Calculated properties

formula  symmetry  method  remark  formation energy [eV atom⁻¹]  experiment
TlNbSe2Te2  P-6m2  DFT (LDA)  doubtful: it includes the strain energy of another functional's geometry  -0.1  -
hexagonal ordered Hf0.5Zr0.5N  P-6m2  DFT-PBE  doubtful: it includes the strain energy of another functional's geometry  -1.7  -
15R-silicon carbide  -  PBE+D3(BJ)  -  -0.3  formation enthalpy = -65.6 kJ/mol (15R, 298 K)
trigonal NbW3Se6Te2  P3m1  MACE-MPA-0 (machine-learned potential)  doubtful: it includes the strain energy of another functional's geometry  -0.5  -
ScBN2  P4/mmm  PET-OMAD-S (machine-learned potential)  -  -0.1  -
orthorhombic Fe2DySiC  Cmcm  DFT-PBE  -  -0.5  -
monoclinic Cu5Pt  C2/m  DFT (r2SCAN)  doubtful: it includes the strain energy of another functional's geometry  -0.1  -
triclinic ordered InSe0.5S0.5  P-1  PBE+D3(BJ)  -  -0.5  -
tetragonal Bi4GaCdSr2  I-4m2  DFT-PBE  -  -0.4  -
ReFeCoNi  Pmmm  WC  not the ground state; doubtful: it includes the strain energy of another functional's geometry  0.1  -
orthorhombic Ti6TaZrSi8  Pmm2  DFT-PBEsol  -  -0.6  -
La2Ga2P2SbAs  Pmm2  DFT-PBE  -  -0.5  -